Calculated properties

According to r2SCAN ΔSCF on r2SCAN+rVV10 geometries, an In atom (in CH3In; bonded to C, and to Cl and Si of the surface) of reacted InMe3 (split into CH3ClIn (with Cl from the slab, on Si) and C2H6 (with no bond to the surface)) on Si0.5Ge0.5(100)-(2×1), with one Cl on each dimer atom (coverage 0.82 per nm²) (remark: its lab check passed, but had no case like this; one random arrangement of the alloy; its calibration, in a metal, may not carry over; other products may be lower) has an E_B(In 3d5/2) (adsorbate-free surface E_vac = 0, calibrated to one experimental line) of 450.27 eV.
According to r2SCAN ΔSCF on r2SCAN+rVV10 geometries, a surface In atom (bonded to 3 P, and to F of the adsorbate; 0.3 Å below the adsorbate-free surface's top heavy atom) beside the adsorbed product of the step WF6 → WF5* + F* on bare InP (110) substrate (coverage = 0.68/nm2) (remark: its lab check passed, but had no case like this; its calibration, in a metal, may not carry over; the product may have lower forms) has an E_B(In 3d5/2) (adsorbate-free surface E_vac = 0, calibrated to one experimental line) of 449.15 eV.
At the r2SCAN ΔSCF on r2SCAN+rVV10 geometries level, a surface In atom (bonded to 5 O, and to F of the adsorbate; 0.9 Å below the adsorbate-free surface's top heavy atom; one of 2 alike) beside reacted SiF4 (split into F3Si (on O) and F (on In)) on clean bixbyite In2O3(111) surface (coverage = 0.56/nm2) (remark: its lab check passed, but had no case like this; its calibration, in a metal, may not carry over; other products may be lower) shows an E_B(In 3d5/2) (adsorbate-free surface E_vac = 0, calibrated to one experimental line) of 449.67 eV.